Computed values

crystal  case  method  remark  result
H2O adsorbed on Si-terminated CoSi2(111) precovered with 10.8 O per nm²  1.12 nm² cell  rev-vdW-DF2  the surface itself rearranges; the layer rearranges into a lower form than its reference; the layer has a lower arrangement that the search missed; may include a further rebuilding of the surface  shortest interfacial O–Si bond, adsorbate O to surface Si 1.89 Å; oxygen–hydrogen bond length in the adsorbate 0.98 Å
HCHO/NiSi(010), clean surface, Pnma setting (b shortest)  undissociated, 0.89 molecules/nm²  vdW-DF2  the thin slab distorts; the surface is metastable, as it has a lower form  closest bonding distance of adsorbate O to surface Si 1.68 Å